Q: What does RPBE//r²SCAN+rVV10 give for the reaction TaCl5 → TaCl4* + Cl* (dissociative adsorption) on clean Ta(110) (1.23 nm² simulation cell) (remark: not checked against measurements; other bonds change too)?
A: The product energy referenced to the separated reactants is -3.28 eV.